Simulation summary

Within r²SCAN, the (0001) surface of YNbN2 (P63/mmc) is found to have a WF of 3.45 eV.
Within r²SCAN, the (10-2) surface of Sr2Sc5O9 (C2/m) is found to have a WF of 2.65 eV.